First-principles data

compound, symmetry, system, theory, "distance from the H atom to its nearest neighbour, Cd (charge +1) [Å]", displacement of the H atom from the lattice site (charge +1) [Å]
cubic cadmium sulfide, "F-43m, no. 216", hydrogen dopant on a sulfur site, r2SCAN, 1.93, 0.73